Relaxed structures from a DFT study of OH on S's site in free-standing monolayer PdS2 (pentagonal)

They can include metastable forms and reference structures, such as a clean host or a free molecule. Learned potentials proposed many of the starting structures, and made any amorphous part.

A slab (HOPd24S47, charge +2, net moment 1 μB), relaxed in r2SCAN+rVV10:
73
Lattice="16.2222 11.0517 0 -16.2222 11.0517 0 0 0 17" pbc="T T F"
S -13.553 9.528 7.141
S 9.69 6.747 7.18
S 4.264 6.754 7.196
S 2.668 9.521 7.221
S 8.088 9.522 7.177
S -6.541 12.257 7.227
S -1.131 12.289 7.244
S 4.266 12.294 7.216
S -8.135 15.028 7.188
S -2.716 15.061 7.217
S 4.279 17.802 7.204
S 2.666 3.985 7.27
S -6.507 6.723 7.333
S -8.124 9.5 7.258
S -2.721 9.491 7.282
S 13.451 9.543 7.338
S -11.994 12.26 7.275
S 9.707 12.302 7.276
S 8.127 15.042 7.295
S 2.673 15.064 7.255
S -1.122 17.877 7.292
S -1.146 6.701 7.363
S -2.667 3.892 7.619
Pd 7.538 6.136 7.813
Pd -11.402 8.905 7.846
Pd 4.826 8.907 7.834
Pd -14.113 11.686 7.83
Pd -5.984 14.42 7.833
Pd 4.824 3.371 7.862
Pd -8.682 6.137 7.916
Pd 2.14 6.141 7.904
Pd -5.979 8.892 7.927
Pd -0.573 8.89 7.926
Pd 10.222 8.893 7.863
Pd -8.698 11.66 7.867
Pd -3.277 11.666 7.887
Pd 2.123 11.677 7.869
Pd 7.538 11.669 7.852
Pd 4.827 14.44 7.875
Pd -0.579 14.456 7.885
Pd -3.276 17.21 7.896
Pd 2.128 17.227 7.885
Pd -0.592 20.008 7.852
O 0.007 0.025 8.039
Pd 10.242 14.423 8.037
Pd -3.274 6.101 8.069
Pd 12.955 11.608 8.236
Pd -0.496 3.323 8.281
S -1.064 1.1 8.502
S 5.395 5.531 8.461
S -9.264 8.291 8.523
S 1.592 8.306 8.541
S 6.98 8.292 8.451
S -10.847 11.042 8.532
S -5.427 11.058 8.53
S -0.02 11.061 8.527
S 5.386 11.056 8.474
S -9.242 13.817 8.485
S -3.835 13.829 8.493
S 1.567 13.832 8.533
S 6.97 13.811 8.524
S -5.434 16.571 8.47
S 5.375 16.593 8.514
S 1.56 19.416 8.469
S -3.833 8.291 8.591
S 10.737 11.03 8.57
S -0.011 16.62 8.554
S -3.877 19.327 8.58
S 1.715 2.758 8.675
S -5.448 5.535 8.696
S 0.028 5.542 8.656
S -3.883 2.738 8.874
H -1.01 0.987 9.859

A slab (HOPd24S47, charge +1), relaxed in r2SCAN+rVV10:
73
Lattice="16.2222 11.0517 0 -16.2222 11.0517 0 0 0 17" pbc="T T F"
S 9.685 6.746 7.191
S 4.263 6.754 7.233
S -13.544 9.532 7.158
S 8.081 9.521 7.187
S 4.264 12.292 7.238
S -8.137 15.024 7.215
S -2.72 15.053 7.246
S 4.287 17.799 7.229
S 2.672 3.992 7.311
S -8.122 9.5 7.302
S -2.722 9.491 7.344
S 2.667 9.525 7.263
S 13.448 9.538 7.331
S -11.983 12.26 7.314
S -6.541 12.254 7.272
S -1.132 12.285 7.292
S 9.697 12.311 7.284
S 8.123 15.046 7.322
S 2.675 15.065 7.278
S -1.122 17.872 7.3
S -6.511 6.731 7.378
S -1.147 6.711 7.42
S -2.668 3.902 7.644
Pd 7.537 6.136 7.84
Pd -0.593 20.006 7.848
Pd 4.828 3.373 7.905
Pd -11.4 8.903 7.879
Pd 4.828 8.909 7.868
Pd 10.217 8.895 7.87
Pd -14.108 11.687 7.851
Pd -8.697 11.661 7.918
Pd -3.279 11.667 7.942
Pd 2.124 11.681 7.914
Pd 7.535 11.67 7.872
Pd -5.986 14.421 7.871
Pd 4.827 14.44 7.903
Pd -0.579 14.456 7.916
Pd -3.278 17.208 7.907
Pd 2.131 17.229 7.905
O 0.007 0.027 8.026
Pd -8.684 6.139 7.959
Pd 2.141 6.145 7.956
Pd -5.98 8.895 7.99
Pd -0.571 8.894 7.989
Pd -3.277 6.104 8.117
Pd 10.239 14.425 8.064
Pd 12.953 11.606 8.225
Pd -0.496 3.325 8.298
S -1.067 1.1 8.485
S 5.399 5.534 8.507
S 6.983 8.294 8.484
S 5.387 11.059 8.512
S -9.239 13.822 8.535
S -3.839 13.832 8.539
S -5.436 16.578 8.495
S 1.557 19.419 8.478
S -9.266 8.293 8.579
S 1.599 8.311 8.598
S -10.845 11.038 8.58
S 10.735 11.033 8.569
S -5.431 11.064 8.597
S -0.017 11.066 8.586
S 1.569 13.839 8.571
S 6.968 13.809 8.561
S -0.009 16.622 8.571
S 5.374 16.59 8.555
S -3.88 19.327 8.579
S 1.712 2.754 8.702
S -5.453 5.533 8.739
S 0.028 5.539 8.702
S -3.835 8.29 8.658
S -3.883 2.729 8.883
H -1.02 0.982 9.842

A slab (HOPd24S47, charge +1), relaxed in r2SCAN+rVV10:
73
Lattice="16.2222 11.0517 0 -16.2222 11.0517 0 0 0 17" pbc="T T F"
S -13.547 9.525 7.525
S -8.133 9.517 7.64
S -2.719 9.514 7.649
S 13.443 9.495 7.593
S -2.73 15.044 7.632
S -1.122 17.83 7.628
S 4.288 17.786 7.609
S -1.121 1.211 7.652
S -2.71 3.962 7.677
S 2.684 4.004 7.663
S -6.533 6.744 7.658
S -1.126 6.742 7.661
S 4.271 6.761 7.678
S 9.678 6.76 7.666
S 2.682 9.522 7.692
S 8.088 9.515 7.681
S -11.98 12.274 7.678
S -6.549 12.276 7.657
S -1.126 12.289 7.666
S 4.275 12.282 7.685
S 9.69 12.282 7.676
S -8.139 15.042 7.657
S 8.102 15.038 7.683
S 2.68 15.052 7.682
Pd -11.401 8.899 8.237
Pd -14.101 11.686 8.205
Pd -0.6 19.962 8.155
Pd -0.551 3.325 8.32
Pd 4.82 3.375 8.314
Pd -8.685 6.143 8.304
Pd -3.272 6.131 8.304
Pd 2.124 6.143 8.325
Pd 7.533 6.141 8.316
Pd -5.985 8.901 8.296
Pd -0.575 8.902 8.315
Pd 4.832 8.909 8.335
Pd 10.238 8.906 8.325
Pd 12.981 11.649 8.309
Pd -8.703 11.67 8.293
Pd -3.28 11.671 8.296
Pd 2.124 11.676 8.334
Pd 7.54 11.668 8.329
Pd -5.987 14.429 8.295
Pd 4.831 14.437 8.323
Pd 10.251 14.429 8.334
Pd -0.582 14.452 8.3
Pd -3.274 17.204 8.289
Pd 2.133 17.217 8.289
O -0.043 0.041 8.531
S 1.547 19.408 8.839
S -9.261 8.298 8.922
S -3.833 8.288 8.936
S -10.853 11.035 8.937
S -5.43 11.055 8.945
S -3.835 13.825 8.935
S -5.417 16.58 8.935
S -0.015 16.62 8.94
S 5.384 16.596 8.944
S -3.817 2.753 8.979
S 1.608 2.758 8.961
S -5.424 5.537 8.968
S -0.026 5.512 8.957
S 5.385 5.527 8.957
S 1.57 8.297 8.982
S 6.982 8.294 8.978
S -0.028 11.062 8.967
S 5.389 11.063 8.979
S 10.808 11.059 8.96
S -9.246 13.818 8.952
S 1.561 13.836 8.974
S 6.981 13.823 8.974
S -3.832 19.348 8.952
H 15.979 11.212 9.475

A slab (HOPd24S47, net moment 1 μB), relaxed in r2SCAN+rVV10:
73
Lattice="16.2222 11.0517 0 -16.2222 11.0517 0 0 0 17" pbc="T T F"
S -1.298 1.367 7.359
S -2.789 4.059 7.652
S 2.659 3.967 7.818
S -6.551 6.768 7.829
S -1.141 6.785 7.779
S -13.525 9.455 7.801
S -8.14 9.519 7.847
S 13.576 9.532 7.811
S 9.685 12.277 7.842
S 4.262 6.745 7.856
S 9.686 6.767 7.863
S -2.731 9.545 7.854
S 2.682 9.511 7.882
S 8.1 9.514 7.874
S -12.017 12.255 7.852
S -6.552 12.293 7.869
S -1.125 12.298 7.899
S 4.278 12.268 7.901
S -8.139 15.042 7.856
S 2.689 15.023 7.907
S 8.075 15.04 7.858
S -2.705 15.067 7.895
S -1.089 17.845 7.923
S 4.298 17.765 7.862
Pd -0.644 3.375 8.224
Pd 12.978 11.71 8.34
Pd -3.291 6.174 8.423
Pd -14.12 11.602 8.402
Pd 10.238 14.441 8.45
Pd 4.789 3.358 8.498
Pd -8.684 6.142 8.512
Pd 2.101 6.119 8.469
Pd 7.532 6.138 8.504
Pd -11.381 8.879 8.479
Pd -5.989 8.918 8.491
Pd -0.584 8.913 8.491
Pd 4.831 8.893 8.521
Pd 10.265 8.922 8.49
Pd -8.71 11.671 8.488
Pd -3.283 11.69 8.519
Pd 2.127 11.659 8.55
Pd 7.546 11.663 8.524
Pd -5.986 14.446 8.512
Pd 4.84 14.416 8.549
Pd -3.253 17.229 8.524
Pd 2.153 17.18 8.548
Pd -0.5 19.952 8.494
Pd -0.567 14.446 8.557
O 0.186 21.906 8.82
S 1.453 2.694 8.984
S -3.807 2.804 8.987
S -0.061 5.494 9.031
S -5.422 5.54 9.097
S 5.375 5.511 9.133
S -3.839 8.309 9.136
S 1.553 8.267 9.14
S -10.862 11.04 9.124
S 10.847 11.077 9.114
S -9.27 13.814 9.133
S -5.411 16.604 9.145
S -3.794 19.397 9.119
S -9.236 8.297 9.155
S 6.984 8.286 9.161
S 5.398 11.041 9.18
S -5.436 11.067 9.153
S -0.026 11.053 9.183
S -3.839 13.842 9.169
S 1.577 13.811 9.207
S 6.996 13.814 9.177
S 0.003 16.596 9.217
S 5.401 16.572 9.185
S 1.618 19.342 9.165
H -0.177 0.158 9.641

A slab (HOPd24S47, net moment 1 μB), relaxed in r2SCAN+rVV10:
73
Lattice="16.2222 11.0517 0 -16.2222 11.0517 0 0 0 17" pbc="T T F"
S -1.295 1.374 7.516
S -2.791 4.073 7.792
S -1.137 6.791 7.946
S 2.645 3.951 8.038
S -6.56 6.776 7.999
S -2.729 9.554 8.035
S 9.689 12.277 8.013
S 8.07 15.041 8.037
S 4.259 6.737 8.058
S 9.691 6.766 8.087
S -13.54 9.444 8.101
S -8.149 9.523 8.053
S 2.684 9.508 8.074
S 8.107 9.507 8.068
S 13.62 9.527 8.084
S -12.047 12.242 8.1
S -6.559 12.298 8.08
S -1.124 12.305 8.107
S 4.279 12.268 8.101
S -8.141 15.04 8.075
S 2.69 15.021 8.133
S -2.698 15.079 8.134
S 4.294 17.766 8.105
S -1.072 17.857 8.207
Pd -0.653 3.376 8.391
Pd 13 11.715 8.527
Pd -3.29 6.181 8.579
Pd 10.239 14.444 8.609
Pd 4.777 3.35 8.719
Pd -8.683 6.141 8.706
Pd 2.095 6.113 8.666
Pd 7.532 6.137 8.715
Pd -11.382 8.876 8.73
Pd -5.992 8.922 8.674
Pd -0.584 8.915 8.672
Pd 4.833 8.889 8.714
Pd 10.273 8.926 8.698
Pd -14.143 11.589 8.703
Pd -8.716 11.672 8.704
Pd -3.283 11.693 8.719
Pd 7.553 11.659 8.707
Pd -5.988 14.447 8.732
Pd 2.129 11.654 8.751
Pd -0.563 14.444 8.792
Pd 4.845 14.412 8.758
Pd -3.245 17.235 8.775
Pd 2.158 17.168 8.808
Pd -0.481 19.955 8.829
S -3.803 2.819 9.132
S 1.431 2.7 9.221
S -0.075 5.495 9.209
S -5.421 5.544 9.253
S 5.372 5.508 9.338
S -3.839 8.31 9.307
S 1.55 8.264 9.327
S -5.436 11.065 9.349
S 10.859 11.089 9.289
O 0.258 21.833 9.337
H -0.454 0.38 9.42
S -9.227 8.293 9.369
S 6.985 8.287 9.36
S -10.863 11.04 9.361
S -0.026 11.048 9.38
S 5.406 11.037 9.369
S -9.278 13.814 9.35
S -3.84 13.839 9.388
S 1.583 13.8 9.428
S 7.006 13.81 9.363
S -5.411 16.604 9.374
S 5.413 16.564 9.404
S -3.796 19.404 9.364
S 0.01 16.582 9.484
S 1.64 19.316 9.476

A slab (HOPd24S47, net moment 1 μB), relaxed in r2SCAN+rVV10:
73
Lattice="16.2222 11.0517 0 -16.2222 11.0517 0 0 0 17" pbc="T T F"
S 9.676 6.742 7.247
S -13.536 9.528 7.199
S 4.279 6.757 7.334
S -8.121 9.499 7.339
S 2.675 9.523 7.35
S 8.068 9.524 7.279
S -6.536 12.258 7.29
S -1.13 12.28 7.336
S 4.272 12.29 7.336
S -8.14 15.03 7.277
S -2.717 15.042 7.278
S 2.681 15.056 7.339
S 4.286 17.807 7.288
S 2.679 3.994 7.411
S -6.514 6.728 7.42
S -2.723 9.488 7.375
S 13.437 9.544 7.35
S -11.954 12.282 7.351
S 9.682 12.304 7.373
S 8.116 15.041 7.394
S -1.137 17.858 7.354
S -1.148 6.718 7.467
S -2.682 3.904 7.691
Pd 7.536 6.138 7.924
Pd -11.388 8.915 7.924
Pd 10.208 8.888 7.934
Pd -14.098 11.684 7.873
Pd -5.989 14.419 7.913
Pd -3.287 17.192 7.94
Pd 2.124 17.222 7.943
Pd -0.589 20.008 7.875
O 0.019 0.019 7.998
Pd 4.846 3.379 7.981
Pd -8.685 6.139 8.014
Pd 2.147 6.152 8.038
Pd -5.981 8.894 8.022
Pd -0.575 8.896 8.034
Pd 4.831 8.911 7.971
Pd -8.686 11.66 7.957
Pd -3.28 11.661 7.97
Pd 2.124 11.68 7.988
Pd 7.525 11.673 7.972
Pd -0.576 14.447 7.965
Pd 4.83 14.442 7.985
Pd 10.231 14.422 8.132
Pd -3.278 6.109 8.162
Pd -0.509 3.328 8.331
Pd 12.94 11.623 8.275
S -1.068 1.104 8.445
S 1.563 19.422 8.508
S 5.406 5.536 8.614
S -9.258 8.296 8.626
S 6.985 8.292 8.583
S -10.832 11.049 8.618
S -5.434 11.065 8.62
S -0.023 11.064 8.633
S 5.381 11.06 8.625
S -9.225 13.817 8.6
S -3.838 13.825 8.568
S 1.57 13.838 8.632
S -5.448 16.572 8.55
S -0.013 16.61 8.605
S 5.373 16.599 8.618
S -3.87 19.325 8.592
S 0.026 5.54 8.74
S -3.837 8.294 8.693
S 1.59 8.315 8.672
S 10.723 11.02 8.651
S 6.967 13.816 8.651
S 1.704 2.747 8.772
S -5.452 5.535 8.785
S -3.882 2.737 8.944
H -1.02 0.984 9.801

A slab (HOPd24S47, charge +1), relaxed in HSE06:
73
Lattice="16.2796 11.0471 0 -16.2796 11.0471 0 0 0 17" pbc="T T F"
S 9.71 6.744 7.2
S -13.586 9.534 7.166
S 8.116 9.517 7.207
S -8.161 15.018 7.223
S 4.297 17.79 7.235
S 2.689 3.996 7.326
S 4.269 6.752 7.253
S -8.145 9.497 7.319
S 2.683 9.521 7.286
S 13.495 9.53 7.338
S -6.575 12.249 7.285
S -12.041 12.256 7.327
S -1.145 12.279 7.307
S 4.274 12.285 7.256
S 9.725 12.31 7.308
S -2.727 15.043 7.251
S 2.693 15.055 7.283
S -1.132 17.865 7.3
S -6.541 6.728 7.408
S -1.161 6.711 7.446
S -2.727 9.487 7.369
S 8.163 15.039 7.351
S -2.671 3.908 7.669
Pd 7.563 6.135 7.835
Pd -0.597 20.002 7.837
Pd 4.843 3.376 7.901
Pd -11.442 8.901 7.867
Pd 4.845 8.907 7.87
Pd 10.252 8.891 7.867
Pd -14.168 11.683 7.855
Pd -8.731 11.658 7.913
Pd -3.293 11.664 7.941
Pd 2.131 11.678 7.915
Pd 7.562 11.666 7.877
Pd -6.011 14.416 7.863
Pd 4.845 14.434 7.901
Pd -0.583 14.45 7.906
Pd -3.291 17.199 7.891
Pd 2.139 17.219 7.885
O -0.006 0.04 8.021
Pd -8.715 6.138 7.964
Pd 2.146 6.148 7.961
Pd -6.003 8.894 7.996
Pd -0.574 8.894 7.996
Pd -3.291 6.107 8.132
Pd 10.278 14.421 8.078
Pd 13.001 11.603 8.215
Pd -0.5 3.33 8.3
S 1.554 19.404 8.444
S -1.071 1.1 8.482
S 5.424 5.533 8.488
S 7 8.291 8.467
S 10.79 11.029 8.549
S 5.413 11.056 8.497
S -9.281 13.82 8.511
S -3.862 13.83 8.514
S 1.566 13.838 8.545
S 6.986 13.804 8.549
S -5.447 16.573 8.467
S -0.002 16.619 8.534
S 5.398 16.586 8.533
S -9.31 8.293 8.558
S 1.596 8.312 8.589
S -10.884 11.036 8.554
S -5.447 11.065 8.58
S -0.011 11.067 8.57
S -3.901 19.316 8.553
S 1.709 2.765 8.687
S -5.465 5.534 8.739
S 0.031 5.54 8.688
S -3.858 8.292 8.652
S -3.893 2.724 8.871
H -1.028 0.981 9.834

A slab (HOPd24S47, charge +1), relaxed in HSE06:
73
Lattice="16.2796 11.0471 0 -16.2796 11.0471 0 0 0 17" pbc="T T F"
S -1.118 1.207 7.631
S -2.697 3.955 7.619
S -6.565 6.749 7.6
S -1.133 6.739 7.609
S 4.285 6.748 7.645
S -13.587 9.527 7.555
S -8.162 9.521 7.646
S -2.726 9.513 7.61
S 2.7 9.515 7.619
S 8.126 9.499 7.615
S 13.495 9.47 7.577
S -1.147 12.287 7.633
S 4.282 12.277 7.597
S 9.722 12.272 7.583
S -2.745 15.035 7.64
S 8.139 15.035 7.592
S 2.692 15.052 7.626
S -1.137 17.817 7.629
S 4.294 17.786 7.587
S 2.712 3.998 7.655
S 9.707 6.742 7.661
S -12.028 12.262 7.717
S -6.587 12.27 7.685
S -8.164 15.026 7.687
Pd -0.609 19.949 8.145
Pd -8.714 6.138 8.23
Pd -3.282 6.125 8.223
Pd -11.441 8.892 8.234
Pd -0.576 8.901 8.243
Pd 13.019 11.637 8.239
Pd -14.153 11.685 8.225
Pd 2.133 11.672 8.242
Pd 7.568 11.662 8.217
Pd 4.85 14.429 8.227
Pd 10.288 14.421 8.224
Pd 2.141 17.208 8.249
Pd -0.545 3.337 8.278
Pd 4.839 3.376 8.32
Pd 2.134 6.145 8.271
Pd 7.558 6.138 8.295
Pd -6.007 8.895 8.255
Pd 4.85 8.908 8.253
Pd 10.271 8.899 8.269
Pd -8.737 11.664 8.314
Pd -3.294 11.663 8.268
Pd -6.011 14.42 8.307
Pd -0.588 14.443 8.259
Pd -3.292 17.193 8.283
O -0.071 0.078 8.507
S 7.003 13.815 8.843
S 1.541 19.388 8.816
S -3.842 2.748 8.871
S 1.609 2.778 8.929
S -5.436 5.528 8.857
S -0.021 5.522 8.885
S 5.406 5.536 8.919
S -9.297 8.282 8.879
S -3.85 8.276 8.855
S 1.573 8.303 8.886
S 6.998 8.303 8.895
S -10.888 11.023 8.941
S -5.437 11.04 8.914
S -0.014 11.057 8.878
S 5.418 11.065 8.857
S 10.847 11.064 8.854
S -3.854 13.813 8.915
S 1.566 13.826 8.881
S -5.434 16.576 8.917
S -0.004 16.608 8.892
S 5.417 16.577 8.859
S -3.864 19.341 8.912
S -9.288 13.816 8.958
H -0.277 0.191 9.445

A slab (HOPd24S47, net moment 1 μB), relaxed in HSE06:
73
Lattice="16.2796 11.0471 0 -16.2796 11.0471 0 0 0 17" pbc="T T F"
S -1.322 1.381 7.366
S -2.788 4.055 7.66
S 2.674 3.965 7.827
S -6.585 6.768 7.833
S -1.151 6.783 7.793
S -13.561 9.449 7.813
S 13.623 9.527 7.819
S 9.707 12.27 7.848
S 4.27 6.742 7.87
S 9.711 6.764 7.879
S -8.164 9.517 7.861
S -2.734 9.541 7.865
S 2.697 9.507 7.893
S 8.132 9.509 7.885
S -12.064 12.248 7.863
S -6.584 12.289 7.886
S -1.14 12.293 7.909
S 4.284 12.261 7.91
S -8.162 15.035 7.873
S 2.705 15.016 7.909
S 8.106 15.034 7.861
S -2.714 15.061 7.907
S -1.105 17.84 7.93
S 4.306 17.76 7.871
Pd -0.647 3.382 8.226
Pd 13.01 11.707 8.325
Pd -3.304 6.172 8.409
Pd -14.173 11.592 8.404
Pd 10.27 14.436 8.432
Pd 4.807 3.358 8.491
Pd -8.717 6.14 8.501
Pd 2.109 6.119 8.464
Pd 7.557 6.136 8.503
Pd -11.421 8.876 8.475
Pd -6.012 8.916 8.483
Pd -0.587 8.912 8.485
Pd 4.847 8.89 8.517
Pd 10.297 8.92 8.487
Pd -8.742 11.668 8.487
Pd -3.296 11.686 8.514
Pd 2.132 11.656 8.54
Pd 7.568 11.658 8.515
Pd -6.009 14.441 8.512
Pd -0.573 14.441 8.546
Pd 4.856 14.411 8.538
Pd -3.268 17.224 8.52
Pd 2.159 17.172 8.532
Pd -0.501 19.951 8.487
O 0.193 21.896 8.797
S 1.459 2.7 8.962
S -3.835 2.805 8.956
S -0.053 5.498 9.015
S -5.437 5.539 9.06
S 5.399 5.51 9.113
S -9.276 8.295 9.132
S -3.861 8.306 9.109
S 1.551 8.268 9.117
S 7 8.285 9.141
S -10.896 11.038 9.103
S -5.449 11.064 9.131
S 10.884 11.076 9.09
S -9.311 13.812 9.116
S -3.86 13.838 9.149
S 7.011 13.811 9.148
S -5.425 16.599 9.127
S 1.616 19.329 9.137
S -3.817 19.392 9.097
S 5.421 11.039 9.157
S -0.021 11.053 9.158
S 1.574 13.809 9.175
S 0.008 16.593 9.184
S 5.426 16.566 9.157
H -0.142 0.131 9.634

A slab (HOPd24S47, net moment 1 μB), relaxed in HSE06:
73
Lattice="16.2796 11.0471 0 -16.2796 11.0471 0 0 0 17" pbc="T T F"
S -1.323 1.382 7.365
S -2.79 4.055 7.654
S 2.669 3.967 7.817
S -6.587 6.77 7.811
S -1.154 6.783 7.779
S -13.566 9.454 7.795
S -8.167 9.519 7.836
S -2.737 9.542 7.84
S 13.621 9.532 7.809
S -12.069 12.251 7.846
S 9.706 12.272 7.834
S 8.105 15.035 7.839
S 4.303 17.764 7.844
S 4.266 6.743 7.853
S 9.707 6.767 7.86
S 2.694 9.508 7.869
S 8.129 9.511 7.868
S -6.588 12.292 7.859
S -1.143 12.296 7.878
S 4.282 12.263 7.882
S -8.166 15.038 7.851
S 2.703 15.019 7.877
S -2.717 15.065 7.878
S -1.108 17.845 7.908
Pd -0.649 3.384 8.222
Pd 13.008 11.709 8.321
Pd -3.307 6.174 8.396
Pd -14.176 11.595 8.394
Pd 10.267 14.438 8.418
Pd 4.804 3.36 8.475
Pd -8.72 6.142 8.475
Pd 2.105 6.121 8.451
Pd 7.553 6.139 8.483
Pd -11.424 8.879 8.451
Pd -6.015 8.919 8.459
Pd -0.59 8.915 8.463
Pd 4.843 8.893 8.495
Pd 10.294 8.922 8.472
Pd -8.744 11.67 8.464
Pd -3.299 11.689 8.486
Pd 2.129 11.659 8.511
Pd 7.565 11.661 8.495
Pd -6.012 14.444 8.486
Pd -0.576 14.444 8.515
Pd 4.853 14.413 8.509
Pd -3.271 17.227 8.498
Pd 2.157 17.174 8.504
Pd -0.503 19.954 8.473
O 0.192 21.898 8.795
S 1.458 2.703 8.957
S -3.839 2.807 8.95
S -5.442 5.543 9.044
S -0.056 5.502 9.005
S 5.396 5.512 9.096
S -9.278 8.296 9.107
S -3.865 8.311 9.087
S 1.548 8.272 9.097
S 6.996 8.288 9.122
S -10.898 11.039 9.082
S 5.417 11.042 9.132
S -5.452 11.067 9.104
S -0.024 11.058 9.129
S 10.879 11.078 9.079
S -9.313 13.814 9.095
S -3.862 13.841 9.12
S 1.571 13.812 9.143
S 7.006 13.814 9.124
S -5.428 16.601 9.105
S 5.422 16.568 9.128
S 1.615 19.329 9.117
S -3.82 19.393 9.082
S 0.006 16.594 9.156
H -0.139 0.128 9.635

A slab (HOPd24S47, charge -1), relaxed in r2SCAN+rVV10:
73
Lattice="16.2222 11.0517 0 -16.2222 11.0517 0 0 0 17" pbc="T T F"
S -1.403 1.426 7.44
S -2.818 4.083 7.885
S 2.646 3.95 8.085
S 4.258 6.743 8.149
S -1.142 6.797 8.073
S 9.686 6.775 8.14
S -13.502 9.416 8.108
S 13.635 9.581 8.07
S -12.017 12.247 8.113
S -8.133 15.042 8.14
S -6.555 6.77 8.163
S -8.138 9.511 8.172
S 2.677 9.511 8.217
S 8.102 9.524 8.192
S -2.735 9.552 8.184
S -6.547 12.296 8.175
S -1.119 12.3 8.239
S 9.674 12.27 8.17
S 8.06 15.041 8.193
S -2.688 15.074 8.208
S 4.304 17.754 8.218
S -1.074 17.863 8.243
S 4.276 12.264 8.261
S 2.694 15.015 8.261
Pd -0.683 3.412 8.411
Pd 12.937 11.733 8.576
H -0.358 0.342 8.714
Pd -3.295 6.18 8.716
Pd -14.119 11.552 8.659
Pd 4.78 3.35 8.77
Pd 2.094 6.105 8.755
Pd 7.533 6.136 8.787
Pd -11.367 8.872 8.806
Pd -5.987 8.922 8.819
Pd -0.589 8.913 8.811
Pd 4.828 8.885 8.839
Pd 10.277 8.931 8.771
Pd -8.706 11.669 8.785
Pd -3.28 11.698 8.844
Pd 10.231 14.44 8.751
Pd -5.982 14.454 8.805
Pd -3.241 17.244 8.804
Pd -0.457 19.97 8.819
Pd -8.682 6.142 8.86
Pd 2.124 11.655 8.901
Pd 7.54 11.662 8.864
Pd -0.561 14.447 8.895
Pd 4.842 14.409 8.91
Pd 2.157 17.173 8.894
S 1.388 2.65 9.169
S -3.801 2.819 9.241
O 0.258 21.86 9.236
S -0.068 5.475 9.299
S -5.41 5.527 9.403
S 5.373 5.502 9.413
S -10.864 11.048 9.407
S 10.858 11.074 9.429
S -9.277 13.814 9.409
S -5.405 16.619 9.42
S -3.762 19.426 9.353
S 1.543 8.244 9.45
S -9.224 8.302 9.5
S -3.838 8.313 9.465
S 6.985 8.275 9.461
S -0.03 11.047 9.525
S 5.397 11.026 9.527
S -5.434 11.074 9.468
S 7.001 13.812 9.525
S -3.838 13.856 9.477
S -0.002 16.602 9.547
S 5.407 16.566 9.544
S 1.641 19.338 9.503
S 1.576 13.807 9.56

A slab (HOPd24S47, charge -1), relaxed in HSE06:
73
Lattice="16.2796 11.0471 0 -16.2796 11.0471 0 0 0 17" pbc="T T F"
S -1.416 1.43 7.483
S -2.814 4.078 7.893
S 2.66 3.943 8.123
S -1.148 6.793 8.081
S 13.685 9.575 8.105
S 4.269 6.737 8.168
S -6.589 6.772 8.153
S 9.71 6.77 8.166
S -13.541 9.414 8.155
S -8.164 9.512 8.188
S 2.693 9.505 8.21
S 8.134 9.517 8.203
S -2.74 9.55 8.178
S -12.064 12.243 8.159
S -6.581 12.294 8.196
S -1.135 12.298 8.229
S 4.283 12.258 8.246
S 9.696 12.26 8.171
S -8.16 15.035 8.174
S 2.708 15.011 8.246
S 8.09 15.036 8.177
S -2.7 15.073 8.223
S 4.309 17.756 8.23
S -1.093 17.86 8.265
Pd -0.689 3.414 8.429
Pd 12.972 11.734 8.576
Pd -3.305 6.178 8.692
Pd -14.17 11.545 8.703
Pd 10.263 14.436 8.721
H -0.351 0.342 8.762
Pd 4.797 3.351 8.792
Pd -8.714 6.14 8.837
Pd 2.102 6.106 8.756
Pd 7.557 6.136 8.797
Pd -11.406 8.87 8.821
Pd -6.009 8.921 8.801
Pd -0.593 8.914 8.789
Pd 4.843 8.884 8.827
Pd 10.308 8.929 8.777
Pd -8.738 11.668 8.798
Pd -3.293 11.695 8.827
Pd 7.562 11.659 8.843
Pd -6.004 14.45 8.814
Pd -3.258 17.241 8.816
Pd -0.456 19.966 8.844
Pd 2.13 11.652 8.868
Pd -0.567 14.444 8.873
Pd 4.857 14.405 8.879
Pd 2.162 17.165 8.882
S 1.394 2.658 9.187
S -3.834 2.825 9.209
O 0.273 21.84 9.244
S -5.424 5.527 9.349
S -0.059 5.49 9.29
S 5.397 5.506 9.409
S -3.861 8.313 9.423
S 1.54 8.251 9.414
S 6.999 8.279 9.442
S -10.893 11.046 9.412
S -5.445 11.069 9.441
S 10.882 11.073 9.412
S -9.314 13.812 9.414
S -5.42 16.613 9.414
S -3.786 19.424 9.355
S -9.258 8.296 9.479
S 5.416 11.028 9.486
S -0.024 11.051 9.478
S 1.574 13.804 9.507
S 7.013 13.812 9.477
S -3.857 13.85 9.456
S 0.003 16.594 9.517
S 5.434 16.557 9.506
S 1.642 19.318 9.504
